When InGa2AlAs4 in Pmm2, #25 is calculated with DD-RSH-CAM, the computed widest gap near the Fermi level is 1.275 eV and the computed gap between filled and empty levels is 1.275 eV.